DFT results

Crystal & Space group & Case & Theory & Result \\
\hline
hexagonal PdTe & - & biaxially strained by +0.75% in the (0001) plane & GGA-PBEsol & ρλ figure of merit for basal-plane transport 11.50 10⁻¹⁶ Ω m²; ρλ along the c-axis 6.768 10⁻¹⁶ Ω m²; E(ε) − E(0) 1.372 meV/atom; average of the two in-plane principal stresses (tension taken as positive) 1.348 GPa \\
tetragonal TiW$_{2}$ & I4/mmm & - & r2SCAN meta-GGA & ρλ figure of merit for basal-plane transport 5.730 10⁻¹⁶ Ω m²; ρλ along the c-axis 12.68 10⁻¹⁶ Ω m² \\
B2 LuAu & Pm-3m & +1.5% biaxial strain in the (001) plane & GGA-PBEsol & ρλ figure of merit for basal-plane transport 11.01 10⁻¹⁶ Ω m²; ρλ along the c-axis 12.47 10⁻¹⁶ Ω m²; average of the two in-plane principal stresses (tension taken as positive) 2.325 GPa \\
trigonal WMoC & P3m1 & lattice parameters set to HfMoC values & r2SCAN meta-GGA & ρλ figure of merit for basal-plane transport 9.468 10⁻¹⁶ Ω m²; ρλ along the c-axis 6.439 10⁻¹⁶ Ω m² \\